Computed values

MACE-MPA-0 (machine-learned potential) run on SnPbSi6 (tin lead silicide) (R3m, #160), (11-20) surface plane, film 8.2 angstroms in thickness finished: specific surface energy = 0.64 J/m^2
EAM (force field) run on NiTi2 (Fm-3m), (111) surface, 16.7 Å film finished: specific surface energy = 1.25 J/m^2
SevenNet-l3i5 (machine-learned potential) run on zincblende ZnSe (110) surface (F-43m, #216), film 8.0 angstroms in thickness finished: specific surface energy = 0.36 J/m^2; vs experiment: surface energy = 0.6 J/m² ((110) face, fracture energy, fracture experiments)
SevenNet-0 (machine-learned potential) run on AgTe2Se (100) surface (I4/mmm, #139), film 8.8 angstroms in thickness finished: specific surface energy = 0.13 J/m^2
PET-MAD-S 1.6 (machine-learned potential) run on BaCdSbF (P4/nmm), (100) surface, 9.3 Å film finished: specific surface energy = 0.59 J/m^2
MACE-MPA-0 (machine-learned potential) run on KHgSb (potassium mercury antimonide) (P63/mmc, #194), (11-20) surface plane, film 9.6 angstroms in thickness finished: specific surface energy = 0.34 J/m^2
PET-OMat-S (machine-learned potential) run on beta-Sn (001) surface (I41/amd, #141), film 11.1 angstroms in thickness finished: specific surface energy = 0.38 J/m^2; vs experiment: Sn (I41/amd): mean surface energy = 0.685 J/m² (in Sn vapour, wire stretching)
DFT-LDA run on ordered Ba0.1Sr0.1Ca0.8 (110) surface (P4/m, #83), film 6.2 angstroms in thickness (remark: doubtful: it includes the strain energy of another functional's geometry) finished: specific surface energy = 0.77 J/m^2